| Crystal | System | Method | Remark | In 3d5/2 core ionization energy (relative to the vacuum level of the surface with no adsorbate, calibrated using one experimental peak) [eV] |
|---|---|---|---|---|
| hydroxylated bixbyite In₂O₃(111) surface with 3.4 bridging OH groups per nm² | surface In atom (bonded to 5 O, and to O of the adsorbate; 1.2 Å below the adsorbate-free surface's top heavy atom; In-O 2.10 to 2.34 Å, In-adsorbate O 2.33 Å) beside intact adsorbed HCOOH, adsorption density 0.56 nm⁻² | PBEsol ΔSCF on r²SCAN+rVV10 geometries | its calibration, in a metal, may not carry over; at best metastable, as a reacted form is lower | 448.35 |